DFT results

DFT-PBEsol run on Si4CSn2Ge (P1), Cm configuration, 67% heteroatomic pairs finished: density of states within about 0.4 eV of the Fermi energy = 0.226 states/eV per atom, energy relative to the Cm ordering with 100% unlike pairs = -2.597 meV per atom
LDA+SOC run on AgSbAs (P213), pressure: 1 GPa finished: density of states within about 0.4 eV of the Fermi energy = 0.461 states/eV per atom
HSEsol+SOC run on SrPtIn (Pnma) finished: density of states within about 0.4 eV of the Fermi energy = 0.437 states/eV per atom
rVV10 run on ordered NbSe0.75S1.25 (Cm), Cm configuration, 58% heteroatomic pairs finished: density of states within about 0.4 eV of the Fermi energy = 0.565 states/eV per atom